Calculated properties

Within PBE, Al<sub>2</sub>As<sub>2</sub>In<sub>3</sub>Sb<sub>3</sub> (space group R3m, No. 160) is found to have a formation energy of -0.17 eV/atom. BiLi<sub>9</sub>Sb<sub>2</sub> (space group Immm, No. 71) was studied in SevenNet-l3i5+D3(BJ) (machine-learned potential), where its formation energy equals -0.66 eV/atom. Within PBE, defect chalcopyrite CdGa<sub>2</sub>Se<sub>4</sub> is found to have a formation energy of -0.63 eV/atom. AsIn<sub>4</sub>P<sub>3</sub> (space group Amm2, No. 38) was studied in PBE+D3 (remark: doubtful: it includes the strain energy of another functional's geometry), where its formation energy equals -0.24 eV/atom. Within MACE-MPA-0 (machine-learned potential), O<sub>6</sub>Pb<sub>2</sub>RuZr (space group I4/m, No. 87) is found to have a formation energy of -1.86 eV/atom. Within PET-OMat-S+D3(BJ) (machine-learned potential), Bi4Se5Te (space group C2/m) is found to have a formation energy of -0.34 eV/atom. Within PBE, Hf<sub>2</sub>LaNaO<sub>6</sub> (space group Imm2, No. 44) (remark: doubtful: it includes the strain energy of another functional's geometry) is found to have a formation energy of -3.20 eV/atom. CsSbO2 (space group C2/c) was studied in PBEsol, where its formation energy equals -1.59 eV/atom.